Calculated properties

aqueous Si-N scission with the H₃PO₄/H₃O⁺ pair as the etchant (Si(CH₃)(OH)₂-NHSiH₃ cluster for SiCN), 3 additional explicit water molecules, 1 M preassociated etchant, associative pathway / r²SCAN-D4/SMD//B3LYP-D4 (remark: this method missed its lab check; ωB97M-V's Si-N barriers are far below those from measured etch rates) / free energy of activation ΔG_act (25 °C, max. rise from reactants or any prior minimum): 38.6 kJ/mol / log10 k (Eyring, per bond, k in s⁻¹, 25 °C, 1 M preassociated etchant): 6.0